DFT results

IrSmSb (space group Pnma, orthorhombic)
functional: r²SCAN
colour parameter L*: 70
color coordinate a*: 4
CIELAB b*: -1
chroma C*: 4

Al$_6$NbTi (space group P4/mmm, tetragonal)
functional: r²SCAN
colour parameter L*: 78
color coordinate a*: -2
CIELAB b*: -3
chroma C*: 4

Al$_3$Ir$_2$NiTi$_3$ (space group P$\bar{6}$2m, hexagonal)
functional: r²SCAN
colour parameter L*: 78
color coordinate a*: 4
CIELAB b*: -1
chroma C*: 4

YNi3B2 (space group P6/mmm)
functional: r²SCAN
colour parameter L*: 77
color coordinate a*: 0.00
CIELAB b*: 16
chroma C*: 16